Calculated properties

At the derived from a calculation of effective masses (r2SCAN on HSE06+D3's structure, without spin-orbit coupling) level, tungsten(IV) sulfide (R3m) shows an average intralayer effective mass of electrons at the r²SCAN level of 0.59 mₑ.
According to derived from a calculation of effective masses (r2SCAN on HSE06+D3's structure, without spin-orbit coupling), GaSeBr (Pca2$_{1}$) has an average intralayer effective mass of electrons at the r²SCAN level of 0.36 mₑ.